Simulation summary

With r2SCAN, we obtain for an O atom (bonded to 2 Ga and 1 Zn at 1.83 to 2.06 Å) in amorphous InGaZnO4 of low density (5.53 g/cm³) (defect-free, quenched sample 8) (remark: such values missed their lab check; a learned potential made the glass) a quadrupole coupling C_Q of ¹⁷O of 4.89 MHz and a field-gradient asymmetry η of 0.56.
With HSE06 on r2SCAN geometries, we obtain for an O atom (bonded to 2 Ga and 2 Zn at 1.92 to 2.19 Å) in amorphous mixed oxide of indium, gallium and zinc in the atomic proportions 2:2:1 (defect-free, quenched sample 4) (remark: such values missed their lab check; a learned potential made the glass) a quadrupole coupling C_Q of ¹⁷O of -3.03 MHz.
Calculations on an O atom (bonded to 1 In and 3 Ga; to 3 Ga without the defect; 3.34 Å from the defect) at an O vacancy holding one H (charge -1; as H on metal; the missing O was bonded to 1 In and 2 Ga; nearest metals In at 1.5 Å, Ga at 1.7 Å, Ga at 2.7 Å, Ga at 3.5 Å and In at 3.7 Å) in amorphous indium gallium oxide with an atomic In:Ga ratio of 1:1 with HSE06 on r2SCAN geometries (remark: such values missed their lab check; a learned potential made the glass; metals trap two of the electrons, and in HSE06 such forms are almost never as stable as charge +1) yield a quadrupole coupling C_Q of ¹⁷O of 2.09 MHz.
Calculations on an O atom (bonded to 2 Ga and 1 Zn; to 2 Ga and 2 Zn without the defect; 2.38 Å from the defect) at interstitial H (charge +1; as a hydroxyl; nearest metals Ga at 2.5 Å, Ga at 2.5 Å, Zn at 2.5 Å, Zn at 2.5 Å and Ga at 2.6 Å) in amorphous gallium zinc oxide with an atomic Ga:Zn ratio of 5:1 with HSE06 on r2SCAN geometries (remark: such values missed their lab check; a learned potential made the glass; includes a lasting rearrangement of the glass; the sign means little, as η is near 1) yield a quadrupole coupling C_Q of ¹⁷O of -4.30 MHz.
With HSE06 on r2SCAN geometries, we obtain for an O atom (bonded to 2 In, 1 Ga and 1 Zn; 2.47 Å from the defect) at interstitial H (charge -1; as H on metal; nearest metals Ga at 1.7 Å, In at 1.9 Å, Zn at 2.7 Å, In at 3.1 Å and Zn at 3.2 Å) in amorphous mixed oxide of indium, gallium and zinc in the atomic proportions 1:1:2 (remark: such values missed their lab check; a learned potential made the glass; usually not the lowest form at this charge) a quadrupole coupling C_Q of ¹⁷O of -2.43 MHz.
With LAK on r2SCAN geometries, we obtain for an O atom (of a hydroxyl; neighbours Ga at 1.89 Å (which has 4 O), In at 2.22 Å (6 O); H at 0.966 Å; 0.97 Å from the defect) at interstitial H (charge +1; as a hydroxyl; nearest metals Ga at 2.5 Å, In at 2.7 Å, In at 3.0 Å, In at 3.3 Å and Zn at 3.5 Å) in amorphous mixed oxide of indium, gallium and zinc in the atomic proportions 2:1:1 (remark: such values missed their lab check; a learned potential made the glass; the sign means little, as η is near 1) a quadrupole coupling C_Q of ¹⁷O of -6.42 MHz and a field-gradient asymmetry η of 0.91.
With r2SCAN, we obtain for an O atom (bonded to 2 In, 1 Ga and 1 Zn at 1.90 to 2.20 Å) in amorphous mixed oxide of indium, gallium and zinc in the atomic proportions 3:2:1 (defect-free, quenched sample 2) (remark: such values missed their lab check; a learned potential made the glass) a quadrupole coupling C_Q of ¹⁷O of 1.52 MHz and a field-gradient asymmetry η of 0.71.
Calculations on an O atom (bonded to 4 In; 3.32 Å from the defect) at an O vacancy holding one H (charge +1; as H on metal; the missing O was bonded to 3 In; nearest metals In at 1.9 Å, In at 2.3 Å, In at 2.4 Å, In at 3.4 Å and In at 4.0 Å) in In$_{2}$O$_{3}$ in the amorphous state with HSE06 on r2SCAN geometries (remark: such values missed their lab check; a learned potential made the glass) yield a quadrupole coupling C_Q of ¹⁷O of 2.92 MHz.
Calculations on an O atom (bonded to 1 In and 2 Ga; 2.41 Å from the defect) at interstitial H (charge +1; as a hydroxyl; nearest metals Ga at 2.4 Å, Ga at 2.4 Å, Ga at 2.7 Å, Ga at 2.8 Å and Ga at 3.0 Å) in amorphous indium gallium oxide with an atomic In:Ga ratio of 1:2 with LAK on r2SCAN geometries (remark: such values missed their lab check; a learned potential made the glass; includes a lasting rearrangement of the glass) yield a quadrupole coupling C_Q of ¹⁷O of 5.32 MHz.
With LAK on r2SCAN geometries, we obtain for an O atom (bonded to 1 Ga and 3 Zn; to 1 Ga and 2 Zn without the defect; 3.36 Å from the defect) at interstitial H (charge -1; as a hydroxyl; nearest metals Ga at 2.3 Å, Zn at 2.3 Å, Zn at 2.4 Å, Zn at 2.6 Å and Zn at 2.7 Å) in amorphous gallium zinc oxide with an atomic Ga:Zn ratio of 1:2 (remark: such values missed their lab check; a learned potential made the glass; metals trap two of the electrons, and in HSE06 such forms are almost never as stable as charge +1; includes a lasting rearrangement of the glass) a quadrupole coupling C_Q of ¹⁷O of -4.53 MHz.
Calculations on an O atom (bonded to 3 In and 1 Zn; 3.03 Å from the defect) at an O vacancy holding one H (charge +1; as H on metal; the missing O was bonded to 1 In, 1 Ga and 2 Zn; nearest metals Zn at 1.9 Å, Zn at 2.0 Å, Ga at 2.9 Å, Ga at 3.0 Å and In at 3.7 Å) in amorphous mixed oxide of indium, gallium and zinc in the atomic proportions 4:2:3 with r2SCAN (remark: such values missed their lab check; a learned potential made the glass; includes a lasting rearrangement of the glass) yield a quadrupole coupling C_Q of ¹⁷O of 2.69 MHz and a field-gradient asymmetry η of 0.75.
Calculations on an O atom (bonded to 3 In and 1 Zn at 2.01 to 2.19 Å) in amorphous mixed oxide of indium, gallium and zinc in the atomic proportions 3:1:2 (defect-free, quenched sample 5) with r2SCAN with semicore states (remark: such values missed their lab check; a learned potential made the glass; the sign means little, as η is near 1) yield a quadrupole coupling C_Q of ¹⁷O of 2.27 MHz.
With r2SCAN with semicore states, we obtain for an O atom (bonded to 3 Ga and 1 Zn at 1.86 to 2.09 Å) in amorphous mixed oxide of indium, gallium and zinc in the atomic proportions 1:3:2 (defect-free, quenched sample 5) (remark: such values missed their lab check; a learned potential made the glass) a quadrupole coupling C_Q of ¹⁷O of -2.09 MHz.
Calculations on an O atom (bonded to 3 In and 1 Ga; 2.62 Å from the defect) at an O vacancy (charge 0; the missing O was bonded to 1 In and 2 Ga; nearest metals Ga at 2.0 Å, In at 2.0 Å, Ga at 2.7 Å, Ga at 3.2 Å and In at 3.5 Å) in amorphous In-Ga oxide (In:Ga = 3:1) with r2SCAN (remark: such values missed their lab check; a learned potential made the glass) yield a quadrupole coupling C_Q of ¹⁷O of 3.16 MHz and a field-gradient asymmetry η of 0.70.
With r2SCAN, we obtain for an O atom (bonded to 3 Ga; 2.67 Å from the defect) at an O vacancy holding one H (charge +1; as H on metal; the missing O was bonded to 4 Ga; nearest metals Ga at 1.8 Å, Ga at 2.1 Å, Ga at 2.2 Å, Ga at 2.3 Å and Ga at 3.4 Å) in Ga$_{2}$O$_{3}$ in the amorphous state (remark: such values missed their lab check; a learned potential made the glass) a quadrupole coupling C_Q of ¹⁷O of 4.36 MHz and a field-gradient asymmetry η of 0.54.
Calculations on an O atom (bonded to 3 In and 1 Zn; 3.58 Å from the defect) at interstitial H (charge -1; as a hydroxyl; nearest metals In at 2.6 Å, In at 2.7 Å, In at 2.7 Å, In at 2.8 Å and In at 2.9 Å) in amorphous mixed oxide of indium, gallium and zinc in the atomic proportions 10:1:1 with r2SCAN (remark: such values missed their lab check; a learned potential made the glass; it may ionize in a larger cell; metals trap two of the electrons, and in HSE06 such forms are almost never as stable as charge +1) yield a quadrupole coupling C_Q of ¹⁷O of -2.84 MHz and a field-gradient asymmetry η of 0.86.
Calculations on an O atom (bonded to 3 In and 1 Ga; 3.67 Å from the defect) at interstitial H (charge +1; as a hydroxyl; nearest metals In at 2.7 Å, Ga at 2.9 Å, In at 2.9 Å, Ga at 3.2 Å and Ga at 3.3 Å) in amorphous mixed oxide of indium, gallium and zinc in the atomic proportions 1:2:1 with r2SCAN (remark: such values missed their lab check; a learned potential made the glass; includes a lasting rearrangement of the glass; the sign means little, as η is near 1) yield a quadrupole coupling C_Q of ¹⁷O of 4.18 MHz and a field-gradient asymmetry η of 0.93.
With r2SCAN with semicore states, we obtain for an O atom (bonded to 2 In and 2 Zn at 2.01 to 2.21 Å) in amorphous indium zinc oxide with an atomic In:Zn ratio of 1:1 (defect-free, quenched sample 4) (remark: such values missed their lab check; a learned potential made the glass) a quadrupole coupling C_Q of ¹⁷O of -1.07 MHz.
Calculations on an O atom (bonded to 1 In, 1 Ga and 1 Zn; to 2 In, 1 Ga and 1 Zn without the defect; 3.11 Å from the defect) at an O vacancy holding one H (charge +1; as H on metal; the missing O was bonded to 2 In, 1 Ga and 1 Zn; nearest metals In at 2.1 Å, Ga at 2.1 Å, In at 2.2 Å, Zn at 2.4 Å and Zn at 3.4 Å) in amorphous In-Ga-Zn oxide (In:Ga:Zn = 4:1:1) with r2SCAN (remark: such values missed their lab check; a learned potential made the glass) yield a quadrupole coupling C_Q of ¹⁷O of 3.51 MHz and a field-gradient asymmetry η of 0.58.
With r2SCAN, we obtain for an O atom (bonded to 2 Ga and 1 Zn; 3.37 Å from the defect) at interstitial H (charge -1; as a hydroxyl; nearest metals Ga at 2.4 Å, Zn at 2.6 Å, In at 2.8 Å, In at 2.9 Å and Ga at 3.2 Å) in amorphous mixed oxide of indium, gallium and zinc in the atomic proportions 1:4:1 (remark: such values missed their lab check; a learned potential made the glass; metals trap two of the electrons, and in HSE06 such forms are almost never as stable as charge +1) a quadrupole coupling C_Q of ¹⁷O of 4.32 MHz and a field-gradient asymmetry η of 0.72.
With HSE06 on r2SCAN geometries, we obtain for an O atom (bonded to 1 In, 1 Ga and 1 Zn; to 2 In, 1 Ga and 1 Zn without the defect; 3.04 Å from the defect) at an O vacancy holding two H (charge 0; as two H on metals; the missing O was bonded to 1 Ga and 2 Zn; nearest metals Zn at 1.8 Å, Zn at 1.9 Å, Ga at 2.4 Å, Zn at 3.3 Å and Ga at 3.3 Å) in amorphous mixed oxide of indium, gallium and zinc in the atomic proportions 1:1:4 (remark: such values missed their lab check; a learned potential made the glass) a quadrupole coupling C_Q of ¹⁷O of 4.47 MHz.
With r2SCAN, we obtain for an O atom (bonded to 1 In and 3 Zn; 3.96 Å from the defect) at interstitial H (charge -1; as a hydroxyl; nearest metals Zn at 2.5 Å, In at 2.7 Å, Ga at 2.7 Å, Ga at 2.9 Å and Ga at 3.0 Å) in amorphous In-Ga-Zn oxide (In:Ga:Zn = 2:1:2) (remark: such values missed their lab check; a learned potential made the glass; it may ionize in a larger cell; metals trap two of the electrons, and in HSE06 such forms are almost never as stable as charge +1; includes a lasting rearrangement of the glass) a quadrupole coupling C_Q of ¹⁷O of 2.52 MHz and a field-gradient asymmetry η of 0.46.
Calculations on an O atom (bonded to 3 Ga; 3.74 Å from the defect) at an O vacancy holding one H (charge +1; as H on metal; the missing O was bonded to 3 Ga; nearest metals Ga at 1.8 Å, Ga at 1.8 Å, Ga at 2.2 Å, Ga at 3.5 Å and Ga at 3.9 Å) in amorphous indium gallium oxide with an atomic In:Ga ratio of 1:5 with HSE06 on r2SCAN geometries (remark: such values missed their lab check; a learned potential made the glass) yield a quadrupole coupling C_Q of ¹⁷O of 5.02 MHz.